platinum at the coincidence-lattice interface of molybdenum (110) with the aluminum-terminated (0001) face of α-phase Al2O3, most stable site, one solute atom per 0.77 nm², matched at 11:4 surface cells, rotated by 7.1°, Al2O3 strained by 2.4% and -3.9% / r²SCAN (remark: an idealized interface, with no sites tried inside the Al2O3) / d_min(Pt-Al) at the Pt solute 2.63 angstrom / d_min(Pt-Mo) at the Pt solute 2.72 angstrom / d_min(Pt-O) at the Pt solute 3.52 angstrom / atoms-in-molecules (AIM) charge of the Pt solute atom -1.68 e / Voronoi polyhedral volume of the Pt solute atom 17.7 Å3